r2SCAN run on CsHg4As3 [P4/mmm] finished: density ρ = 8.48 g cm⁻³, decomposition energy (negative if stable) = 186 meV atom⁻¹, cohesive energy of the solid = 1.43 eV/atom, DOS at the Fermi level = 0.27 per eV per atom
r²SCAN+rVV10 run on tetragonal strontium thorium zinc silicide SrThZn₄Si₄ [P4/mmm] finished: total magnetic moment per atom = 0.00 Bohr magnetons per atom
PBE run on tetragonal Eu₅As₂Te [I4/mcm] finished: density ρ = 7.19 g cm⁻³, decomposition energy (negative if stable) = 16 meV atom⁻¹, cohesive energy of the solid = 3.42 eV/atom, DOS at the Fermi level = 0.70 per eV per atom
HSE06 run on monoclinic zinc iron molybdenum oxide Zn₂Fe₃MoO₈ [Cm] finished: cell volume per atom = 10.9 Å³ per atom
r2SCAN run on rhombohedral Ni-Au-Sn compound Ni₂AuSn₄ [R3̄m] finished: density ρ = 9.51 g cm⁻³, decomposition energy (negative if stable) = -8 meV atom⁻¹, cohesive energy of the solid = 3.86 eV/atom, DOS at the Fermi level = 0.36 per eV per atom
r²SCAN+rVV10 run on monoclinic WLi₃O₃F₃ [Cm] finished: heat of formation = -2.81 eV/atom
r2SCAN run on orthorhombic MnCu₂GeSe₄ finished: cell volume per atom = 22.3 Å³ per atom
r²SCAN+U, with Eu²⁺ and U = 5 eV run on orthorhombic Eu-Cu compound EuCu₂ [Imma] finished: lowest empty 4f level in r2SCAN+U = 8.5 eV, position of the highest occupied 4f level (r2SCAN+U) = -1.7 eV
r²SCAN+U+rVV10 run on triclinic scandium titanium chloride ScTi₈Cl₁₈ [P1] finished: cell volume per atom = 22.8 Å³ per atom
r²SCAN+rVV10 run on RbBr3 [Pnma] finished: computed energy band gap = 2.41 eV
r²SCAN+rVV10 run on Mg2FeH4 [Cmcm] finished: total magnetic moment per atom = 0.00 Bohr magnetons per atom
r2SCAN run on LuPrO₃ perovskite finished: density ρ = 8.37 g cm⁻³, decomposition energy (negative if stable) = -2 meV atom⁻¹
r2SCAN run on trigonal Mg₂Ba₄O₃N₂ [P3̄m1] finished: bulk modulus B = 81 GPa
r²SCAN+U run on trirutile-type FeMgLiF₆ [P4₂nm] finished: total magnetic moment per atom = 0.00 Bohr magnetons per atom
HSE06 run on tetragonal Be₄Mn₂As₂Te₃ [I4̄m2] finished: computed energy band gap = 1.03 eV
r2SCAN run on LaCo2 [R3m] finished: heat of formation = 0.07 eV/atom
r2SCAN run on rhombohedral Cr-Be-Ga compound Cr₂Be₃Ga [R3̄m], non-spin-polarized finished: computed energy band gap = 0.00 eV
r2SCAN run on hexagonal Ba-Ga-Sn compound BaGaSn [P6₃mc] finished: total magnetic moment per atom = 0.00 Bohr magnetons per atom
HSE06 run on orthorhombic calcium cadmium oxide Ca₃CdO₄ [Cmmm] finished: computed energy band gap = 4.19 eV
HSE06 run on monoclinic cesium rubidium tantalum sulfide Cs₂RbTaS₄ [P2₁/c] finished: total magnetic moment per atom = 0.00 Bohr magnetons per atom
r2SCAN run on hexagonal potassium copper telluride KCuTe [P6₃/mmc] finished: heat of formation = -0.70 eV/atom
HSE06 run on monoclinic Rb₃GeSe₃ [C2/m] finished: computed minimum direct band gap = 2.80 eV
PBE run on KIrTe2 [R-3m] finished: cell volume per atom = 28.8 Å³ per atom
r²SCAN+U+rVV10 run on CrVCl4 [C2/c] finished: maximum altermagnetic spin splitting = 0.15 eV, average altermagnetic spin splitting = 0.025 eV, altermagnetic (AM) stabilisation energy ΔE = min(E_non-AM) − min(EAM) = 5.4 meV per magnetic atom